Simulation summary

Q: What does DFT-r2SCAN give for Fe5Ni2 [No. 139] (remark: the magnetic order is undecided)?
A: The largest atomic moment is 2.97 μB, the magnetisation is 2.19 T, the size of the spin polarisation at Fermi level is 67 % and the lead of parallel spins over the best other order is 3 meV per magnetic atom.

Q: What does DFT-r2SCAN give for Cs2IrOCl5 [I4mm]?
A: The largest atomic moment is 0.75 μB, the magnetisation is 0.00 T and the lead of parallel spins over the best other order is -1 meV per magnetic atom.